{"compound": "NH2/NH-terminated β-Si3N4(0001) (6.0 and 6.0 nm⁻², respectively)", "system": "reaction N-H* + SiH2(NMe2)2 → N-SiH2(NMe2)* + HNMe2 (first ligand exchange), lateral cell size 1.50 nm²", "method": "r2SCAN+rVV10", "new Si-N bond length in the product [Å]": 1.71}